GGA-PBEsol run on cubic AsTe [Fm-3m, cubic], +0.5% biaxial strain in the (111) plane finished: energy relative to the unstrained cell = 0.080 meV/atom, mean in-plane stress, positive in tension = 0.223 GPa
r2SCAN meta-GGA run on YScTa2O8 [P2], +0.75% biaxial strain in the (010) plane finished: energy relative to the unstrained cell = 1.308 meV/atom, mean in-plane stress, positive in tension = 2.518 GPa
GGA-PBE run on monoclinic ordered InGa0.5Al0.5O3 [Cm, monoclinic], +0.5% biaxial strain in the (100) plane finished: energy relative to the unstrained cell = 0.245 meV/atom, mean in-plane stress, positive in tension = 0.850 GPa
MACE-MPA-0 (machine-learned potential) run on BN, sheet, -0.75% biaxial strain in its plane finished: energy relative to the unstrained cell = 2.574 meV/atom, mean in-plane stress, positive in tension = -2.060 N/m